Simulation summary

Calculations on Ta on Ge's site in diamond-cubic Ge (Fd-3m) (charge +1, Ta relaxed off the site, like an interstitial beside a vacancy) with r2SCAN yield a Ta displacement from the ideal lattice site of 2.20 angstrom.